Computed values

Si(100)-2×1 with the dangling bond of every dimer atom saturated by one H, etch step (*Si)2(*SiH)Si(OCH3) + HF(g) → (*Si)2SiF(OCH3) + *SiH2 (HF breaking the Si-Si dimer bond), simulation cell of 1.18 nm² by r2SCAN+rVV10 => Si-F distance at the transition state (a bond that the reaction forms) 2.12 Å, Si-H distance at the transition state (a bond that the reaction forms) 1.84 Å, scissile F–H bond length in the transition structure 1.11 Å, TS bond distance of the Si–Si bond cleaved in the reaction 3.09 Å, lower bound on the wavenumber of the unstable (imaginary) mode at the TS 603 cm^-1
amorphous SiO2 with 4.1 OH per nm², etch step (*O)2SiF2 + COF2(g) → (*O)SiF3 + *OCOF (COF2 breaking the Si-O back bond; once the site has reacted with 1 HF), at the Si that starts bonded to F at 1.57, F at 1.58, O at 1.59 and O at 1.61 Å, whose 1.61 Å bond breaks, 1.45 nm² cell by r2SCAN+rVV10 (remark: one patch of a glass that a learned potential made; one site of one small amorphous model; the surface is metastable, as it has a lower form) => Si-F distance at the transition state (a bond that the reaction forms) 1.92 Å, O-C distance at the transition state (a bond that the reaction forms) 1.66 Å, scissile F–C bond length in the transition structure 1.61 Å, scissile Si–O bond length in the transition structure 1.74 Å, lower bound on the wavenumber of the unstable (imaginary) mode at the TS 297 cm^-1
β-Si3N4(0001) terminated with 6.0 NH2/nm² and 6.0 NH/nm², etch step (*N)2(*NH)Si(NH2) + HF(g) + HF(g) → (*N)2SiF(NH2)···*NH2 + HF(g) (HF adding across the Si-N back bond (to *NH), with a second HF as the proton's relay), surface area of 1.50 nm² per cell by r2SCAN+rVV10 (remark: the saddle covers only part of the step) => r(Si-F) at the TS, bond formed 3.78 Å, r(F-H) at the TS, bond formed 1.49 Å, r(N-H) at the TS, bond formed 1.40 Å, F-H distance at the transition state, a bond that the reaction breaks, shorter of two 0.96 Å, F-H distance at the transition state, a bond that the reaction breaks, longer of two 1.09 Å, ω_imag at the TS, lower bound on its absolute value 162 cm^-1